DFT results

With an optimally tuned hybrid with spin-orbit coupling, we obtain for cubic SrTiO3 in Pm-3m, cubic a calculated energy gap of 3.61 eV. In experiments on it, the band gap is 3.2 eV (cubic perovskite).
With DFT-HSE06, we obtain for wurtzite BP a calculated energy gap of 1.70 eV. When BP (sphalerite) is measured, the band gap is 2.1 eV (298 K, approximate).
Calculations on chalcopyrite LiInSe2 with DFT-HSE06 yield a calculated energy gap of 2.61 eV. When LiInSe2 (Pna21) is measured, the band gap is 2.83 eV (298 K).
With DD-r²SCANH with spin-orbit coupling, we obtain for Ag3AsSe3 in R3c, rhombohedral a calculated energy gap of 1.38 eV.
Calculations on InGeSe3 in P-31m, trigonal with G0W0 with spin-orbit coupling yield a calculated energy gap of 1.57 eV.
Calculations on wurtz-stannite Ag2CdGeS4 with r²SCAN+rVV10 yield a calculated energy gap of 1.05 eV. Experiment gives Ag2CdGeS4 (orthorhombic) a band gap of 2.32 eV.
Calculations on Hf24ZrSi7O64 in P-42m with DFT-HSE06 yield a calculated energy gap of 6.27 eV.
With DFT-HSE06, we obtain for MgSO4 in Cmcm a calculated energy gap of 7.86 eV.
With DFT-HSE06, we obtain for Bi2Sn2Te5 in P-3m1 a calculated energy gap of 0.70 eV.
Calculations on NiGe8As7Te20 in Cm, monoclinic with DFT-HSE06 yield a calculated energy gap of 0.00 eV.
Calculations on AlNbCl8 in Cmcm, orthorhombic with evGW0 yield a calculated energy gap of 5.22 eV.
Calculations on Zr5C3N2 in R-3m, rhombohedral with DFT-PBEsol yield a calculated energy gap of 0.00 eV.